First-principles data

crystal & symmetry & case & functional & result \\
\hline
trigonal yttrium monobromide & P-3m1 & La_Y center, doped with 25% lanthanum & LDA & electronic density of states near the Fermi level (within about 0.4 eV) 0.986 states/eV per atom \\
trigonal barium nickel tantalate & P-3m1 & - & PBEsol & maximum spin magnetic moment on a single atom 1.577 μB \\